{"compound": "gas-phase reaction Al(GeH3)Cl2 → AlCl2 + GeH3", "method": "PBE0-D3(BJ)", "initial-state Al-Ge bond length for the ligand that is lost [Å]": 2.444, "total WMBO to the leaving ligand": 0.93, "relaxed bond stiffness (inverse compliance) of the bond being cleaved [N/m]": 136, "Bader charge of the leaving ligand in the reactant [e]": -0.55, "De (frozen fragment geometries) [kJ/mol]": 288}